Computed values

Calculations on an In_Sn center (site 1 of 2) in Cr1 Pd12 Sn3 (space group P4/mmm) (1 in 6) with r2SCAN+rVV10 yield a density of states N(E) averaged over approximately EF ± 0.4 eV of 0.671 states/eV per atom, a spin polarization P close to the Fermi level of 27.13 %, a cell spin magnetic moment of 6.308 μB and a maximum atom-resolved spin moment of 3.463 μB.